Formula & Symmetry & Case & Functional & Remark & Result \\
\hline
ordered Hg₀.₆Zn₀.₄S₀.₈Te₀.₂ & #160 & in the Cd₃Zn₂S₄Te lattice & r2SCAN & without LO-TO splitting & highest zone-center phonon 332 cm-1 \\
Mg2Mo3O8 & P63mc & - & r2SCAN & doubtful: the cells may differ in a second way, such as a distortion that only some of them made, so their differences needn't come from the stated change & lowest optical phonon at the zone centre (negative if imaginary) 64.45 cm⁻¹ \\
TiSi3C4 & P3m1 & - & PBEsol & - & volume 10.9 Å³/atom \\
YHBrI & #186 & - & r2SCAN+rVV10 & - & volume 24.3 Å³/atom \\